DFT results

r2SCAN+rVV10 predicts that a surface Cu atom (bonded to 9 Cu, and to Cl of the adsorbate; level with the adsorbate-free surface's top heavy atom; one of 8 alike) beside reacted CCl4 (split into CCl2 (on Cu) and 2 × Cl (on Cu)) on adsorbate-free Cu(111) (adsorbed at a surface density of 1.14 × 10¹⁴ per cm²) (remark: other products may be lower) has a lower end of the Cu–Cu bond-length range of 2.48 angstrom, a Cu-Cu bond length (max) of 2.58 angstrom and a substrate–adsorbate bond distance d(Cu–Cl) of 2.39 angstrom.